Computed values

Q: What does mBJ give for Rb2SrMgBi2 (P-4m2, #115)?
A: The electron effective mass is 0.17 electron masses.

Q: What does MS-PBEl give for Cs2KIrBr6 (Fm-3m, #225)?
A: The electron effective mass is 0.71 electron masses.